Calculated properties

hydroxylated α-Al2O3(0001), with 5.1 terminal OH and 5.1 bridging OH per nm², reaction O-H* + Hf(NEtMe)4 → O-Hf(NEtMe)3* + HNEtMe (first ligand exchange), 1.37 nm² cell
functional: RPBE//r²SCAN+rVV10
remark: not checked against measurements
adsorption energy before reaction (negative if bound): 0.60 eV
reaction energy (from the separated reactants to the separated products): -0.50 eV
reaction energy (from the separated reactants to the separated products, at the best site found): -0.63 eV
reaction energy (from the separated reactants to the adsorbed products, before desorption): 0.33 eV
desorption energy of the gaseous product: -0.83 eV